Computed values

r²SCAN+rVV10 gives the reaction Al-O-H* + HfCl4 → Al-O-HfCl3* + HCl (next cycle's ligand exchange; following O-H* + AlMe3 → O-AlMe2* + CH4 and then O-AlMe2* + H2O → O-AlMe(OH)* + CH4 and then O-AlMe(OH)* + H2O → O-Al(OH)2* + CH4; the grafted Al is bonded to one O and one OH of the surface) on low-cristobalite SiO2(101) with 4.9 single silanol groups per square nanometre (1.63 nm² cell) a H-Cl distance at the transition state (a bond that the reaction forms) of 1.30 Å, a Hf-O distance at the transition state (a bond that the reaction forms) of 1.95 Å, a O-H distance at the transition state (a bond that the reaction breaks) of 2.00 Å, a Hf-Cl distance at the transition state (a bond that the reaction breaks) of 2.92 Å and a lower bound on the transition state's imaginary frequency of 128 cm-1.
optB88-vdW//r²SCAN+rVV10 gives the reaction O-H* + HfCl4 → O-HfCl3* + HCl at a full inhibitor layer of butanethiol (bound by BuSH + OH* → C4H9S* + H2O; 5.2 per nm²), less one molecule per cell, on amorphous InGaZnO4 with 6.9 OH per nm² (1.16 nm² cell) (remark: not checked against measurements; one patch of a glass that a learned potential made; the separated products may be too high; the slab has a lower form) a reaction energy (from the separated reactants to the separated products) of -0.30 eV.
RPBE//rev-vdW-DF2 predicts that the reaction BH3* + Cl* → BH2* + HCl* on the Cu(111) surface has an activation barrier from the separately adsorbed reactants of 1.47 eV.
r²SCAN+rVV10//rev-vdW-DF2 gives the reaction Rh(cod)* + O* → Rh(cyclo[CH2CH2CHCHCH2CHCHCH])* + OH* on Rh(211) (cod: 1,5-cyclooctadiene) (remark: the same calculation in rev-vdW-DF2 missed its lab check; the slab's lower magnetic state isn't used) an activation barrier from the separately adsorbed reactants of 1.18 eV.
optB88-vdW//rev-vdW-DF2 predicts that AlCl3* dissociation to AlCl2* + Cl* at the (111) surface of molybdenum (remark: this method puts whole depositions too far uphill) has a reaction energy (each species adsorbed separately) of -0.19 eV.
LAK with a full core hole on r²SCAN geometries gives a hydroxyl's O at interstitial H (charge +1) in a-InGaO (In:Ga = 3:1) (remark: such values missed their lab check; a learned potential made the glass; some sites aren't minima in HSE06; some sites include a lasting rearrangement of the glass) an onset of the O K-edge absorption (where the cross-section reaches 0.25 Mb, with 1 eV broadening, calibrated to ZnO's measured peak, mean over 16 sites) of 533.58 eV, an onset of the O K-edge absorption (where the cross-section reaches 0.25 Mb, with 1 eV broadening, calibrated to ZnO's measured peak, lowest of 16 sites) of 532.85 eV, an onset of the O K-edge absorption (where the cross-section reaches 0.25 Mb, with 1 eV broadening, calibrated to ZnO's measured peak, highest of 16 sites) of 534.25 eV, a scatter (1σ) of the onset of the O K-edge absorption (over 16 sites) of 0.34 eV, an onset of the O K-edge absorption (where the cross-section reaches 0.25 Mb, with 1 eV broadening, calibrated to ZnO's measured peak, mean over the 4 sites where it's bonded to 2 In and 1 Ga) of 533.79 eV and an onset of the O K-edge absorption (where the cross-section reaches 0.25 Mb, with 1 eV broadening, calibrated to ZnO's measured peak, mean over the 9 sites where it's bonded to 3 In) of 533.42 eV.
HSE06 hybrid DFT gives a Si dangling bond (backed by three Si, a centre of the Pb family) near the interface of Si4O5N2/Si(001) (0.9 Å into the Si from interface 1) (remark: one site in one model; this method failed its lab check) a transition level above valence band of Si (0/-1) of 1.08 eV, a transition level below conduction band of Si (0/-1) of 0.05 eV, a transition level above valence band of amorphous Si4O5N2 (0/-1) of 3.57 eV and a transition level below conduction band of amorphous Si4O5N2 (0/-1) of 2.43 eV.
transition-state theory on ωB97M-V//r²SCAN+rVV10 predicts that the reaction Hf(NMe2)4 → HfC8H24N4(H)* (in which the surface's O-H bond parts, with what it took from the surface in brackets; Hf(NMe2)4 = tetrakis(dimethylamido)hafnium) at a full inhibitor layer of methoxytrimethylsilane (bound by SiMe3(OMe) + H* → SiC3H9* + CH4O; 2.5 per nm²), less one molecule per cell, on amorphous HfO2 with 6.7×10¹⁴ OH/cm² (1.19 nm² cell, gas at 10 Pa) (remark: not checked against measurements; from a constrained structure, not a true saddle; one patch of a glass that a learned potential made; the product can fall back, so it assumes a further step that takes 1 s; with estimated vibrations) has a log10 of the net rate per site in s⁻¹, ignoring competing reactions (150 °C) of -4.8, a log10 of the net rate per site in s⁻¹, ignoring competing reactions (250 °C) of -7.8 and a log10 of the net rate per site in s⁻¹, ignoring competing reactions (350 °C) of -9.9.
optB88-vdW//rev-vdW-DF2 predicts that the elementary step *C6H6 → *cyclo[CCHCHCHCHCH] + *H on the Ru(10-15) facet (remark: the same calculation in rev-vdW-DF2 missed its lab check) has an activation barrier from the adsorbed reactant of 0.57 eV and an energy of the transition state relative to the gas-phase reactant of -1.80 eV.
r²SCAN+rVV10 gives one Cd atom on free-standing pristine monolayer 1H-WS2 (where it lands, in a periodic sheet of 81 atoms) a highest filled level relative to the vacuum (on the atom's side) of -5.57 eV and a lowest empty level relative to the vacuum (on the atom's side) of -4.00 eV.
RPBE predicts that the Co vacancy on Si-terminated fluorite CoSi2(311) (ideal cut, lowest-energy termination) (remark: not checked against measurements; a lower form of the defect may exist; may depend on the cell's size; this ideal face wouldn't be stable in equilibrium) has an effective formation energy (against the bulk, stoichiometric crystal at 300 °C) of -0.15 eV.
DFT-LDA gives polar orthorhombic HfO2 (space group Pca2_1) with 6.25% of the cations replaced by La and 6.25% by Ta ((001) film at -2% biaxial strain, one quasi-random Hf28La2Ta2O64 cell, single domain, axis 1 the long one and 3 along the polarization as counted from fluorite) (remark: not checked against measurements) an elastic constant C44 of 93 GPa, an elastic constant C55 of 101 GPa and an elastic constant C66 of 148 GPa.